Computed values

reaction Rh(acac)(cod)* → Rh(CH3C(O)CHC(CH2)O)(cod)* + H* on Rh(111) precovered with 10.2 Si per nm², 1.57 nm² cell, acac: acetylacetonate, cod: 1,5-cyclooctadiene
functional: r2SCAN+rVV10//rev-vdW-DF2
remark: the same calculation in rev-vdW-DF2 missed its lab check on clean surfaces' barriers; the slab's lower magnetic state isn't used; it binds differently on the clean surface
transition-state energy relative to that on the clean surface, both referenced to the gas phase: -0.02 eV

the reaction H2* → 2 H* on Ru(0001) precovered with 6.9 Cl per nm², 1.02 nm² cell
functional: r2SCAN+rVV10//rev-vdW-DF2
remark: the same calculation in rev-vdW-DF2 missed its lab check on clean surfaces' barriers; it binds differently on the clean surface; the top lies below the separated reactants or products
transition-state energy relative to that on the clean surface, both referenced to the gas phase: 0.56 eV